orthorhombic magnesium cadmium selenide (MgCdSe$_2$) (Amm2, orthorhombic), using the MgCdTe$_2$ cell parameters by DFT-PBEsol → bulk modulus B$_0$ 13 GPa